DFT results

With HSE06-D3(BJ)//r²SCAN+rVV10, we obtain for the etch step (*Si)SiF3 → *SiF + SiF2(g) (SiF2 leaving; once the site has reacted with 2 F2) on Si(110) with a single fluorine atom chemisorbed on each first-layer silicon atom (1.25 nm² cell) (remark: its k-points omit Γ, so the gap may be too wide) a computed electronic band gap of the thin slab prior to the step, with surface states included of 2.46 eV, a HOMO level of the slab before the etch step (E_vac = 0) of -7.43 eV, a vacuum-referenced lowest unoccupied eigenvalue of the slab prior to the step of -4.97 eV and a computed band gap of the thin slab at the transition state, including surface states of 2.39 eV.
Calculations on the etch step (*O)3SiF + H2O(g) + H2O(g) → (*O)2SiF(OH) + *OH + H2O(g) (H2O breaking the Si-O back bond, with a second H2O as the proton's relay) on amorphous SiO2 with a surface OH density of 4.1 nm⁻² (at the Si that starts bonded to F at 1.58, O at 1.60, O at 1.61 and O at 1.63 Å, whose 1.61 Å bond breaks, 1.45 nm² cell) with HSE06-D3(BJ)//r²SCAN+rVV10 (remark: one patch of a glass that a learned potential made; one site of one small amorphous model; other bonds change too; the reference surface relaxed to a lower form; the surface is metastable, as it has a lower form) yield a computed E_g (thin slab with surface states, after the step, any gaseous product desorbed) of 7.48 eV, a slab HOMO energy vs. vacuum after reaction, with any gas-phase product removed of -9.02 eV and a lowest unoccupied eigenvalue of the reacted slab, referenced to the vacuum level, with no gas-phase products present of -1.54 eV.